Computed values

orthorhombic YAsO$_{4}$ (Cmcm)
functional: derived from a search for surface states (r2SCAN)
remark: may differ on a face or cut of like energy
surface-to-bulk band gap ratio (semilocal DFT): 95 %

monoclinic BeSi$_{4}$O$_{9}$ (Cc)
functional: derived from a search for surface states (r2SCAN)
surface-to-bulk band gap ratio (semilocal DFT): 99 %

GaAlN2 (I-42d)
functional: derived from a search for surface states (r2SCAN)
remark: may differ on a face or cut of like energy
surface-to-bulk band gap ratio (semilocal DFT): 80 %

monoclinic Sr$_{4}$GeSi$_{3}$O$_{8}$(OH)$_{8}$ (C2)
functional: derived from a search for surface states (r2SCAN)
remark: may differ on a face or cut of like energy
surface-to-bulk band gap ratio (semilocal DFT): 91 %

monoclinic Mg$_{4}$InPTe$_{4}$ (P2$_{1}$)
functional: derived from a search for surface states (r2SCAN)
remark: may differ on a face or cut of like energy
surface-to-bulk band gap ratio (semilocal DFT): 93 %

AlAs
functional: derived from a search for surface states (r2SCAN+rVV10)
surface-to-bulk band gap ratio (semilocal DFT): 73 %

tetragonal CdBeSe$_{2}$ (I$\bar{4}$2d)
functional: derived from a search for surface states (r2SCAN+rVV10)
remark: may differ on a face or cut of like energy
surface-to-bulk band gap ratio (semilocal DFT): 100 %

orthorhombic AgHg$_{2}$BS$_{4}$ (Pmn2$_{1}$)
functional: derived from a search for surface states (r2SCAN)
remark: may differ on a face or cut of like energy
surface-to-bulk band gap ratio (semilocal DFT): 100 %

tetragonal ZnAl$_{2}$P$_{4}$H$_{4}$ (I$\bar{4}$)
functional: derived from a search for surface states (r2SCAN)
remark: a learned potential puts a cut that couldn't be used 0.06 J/m² lower
surface-to-bulk band gap ratio (semilocal DFT): 81 %

Ba4Ge5Si3O20 (P1)
functional: derived from a search for surface states (r2SCAN)
remark: may differ on a face or cut of like energy
surface-to-bulk band gap ratio (semilocal DFT): 92 %

cristobalite-type BAsO4 (I-4)
functional: derived from a search for surface states (r2SCAN)
surface-to-bulk band gap ratio (semilocal DFT): 76 %

monoclinic Mg$_{2}$Al$_{2}$GeTe$_{3}$ (P2$_{1}$)
functional: derived from a search for surface states (r2SCAN)
remark: may differ on a face or cut of like energy
surface-to-bulk band gap ratio (semilocal DFT): 100 %

monoclinic Ga$_{2}$Ge$_{2}$O$_{7}$ (P2$_{1}$/c)
functional: derived from a search for surface states (r2SCAN)
surface-to-bulk band gap ratio (semilocal DFT): 96 %

orthorhombic InSe (Pnnm)
functional: derived from a search for surface states (r2SCAN)
surface-to-bulk band gap ratio (semilocal DFT): 98 %

orthorhombic AlSiCN (Pca2$_{1}$)
functional: derived from a search for surface states (r2SCAN)
remark: may differ on a face or cut of like energy
surface-to-bulk band gap ratio (semilocal DFT): 70 %

Mg7Zn3O10 (P-6m2)
functional: derived from a search for surface states (r2SCAN)
remark: may differ on a face or cut of like energy
surface-to-bulk band gap ratio (semilocal DFT): 87 %